First-principles data

## TiO$_2$(101) (anatase), bare, reaction NH3 → NH2* + H* (dissociative adsorption), 1.16 nm² supercell
r²SCAN+rVV10 results
remark: charges from the smooth valence density
net Bader charge of the reacting Ti at the TS: 2.31 e
net Bader charge of the reacting O at the TS: -1.27 e
net Bader charge of the reacting N at the TS: -1.36 e
net Bader charge of the reacting H at the TS: 0.66 e

## clean TiN(100), reaction CCTBA → CO* + C11H10Co2O5* (dissociative adsorption), 1.16 nm² surface cell
r²SCAN+rVV10 results
Bader charge on the reacting Ti atom in the transition state: 1.88 e
Bader charge on the reacting N atom in the transition state: -1.71 e
Bader charge on the reacting Co atom in the transition state: 0.58 e
Bader charge on the reacting C atom in the transition state: 0.78 e